First-principles data

r²SCAN run on amorphous InGaZnO4 of low density (5.53 g/cm³), Zn atom (bonded to 4 O; to 5 O without the defect; 3.58 Å from the defect) at interstitial H (charge +1; as a hydroxyl; nearest metals Ga at 2.5 Å, In at 2.7 Å, In at 2.7 Å, In at 2.8 Å and Zn at 3.1 Å) (remark: such values missed their lab check; a learned potential made the glass) finished: quadrupole coupling C_Q of ⁶⁷Zn = -18.5 MHz, field-gradient asymmetry η = 0.55